DFT results

Within HSE06, Ta3N5 [#63] (+3% uniaxial deformation along [001], cell otherwise fixed) is found to have a calculated band gap of 2.13 eV.
Si2S3Se [P1] (P1 order) was studied in RS-DDH, where its calculated band gap equals 4.43 eV.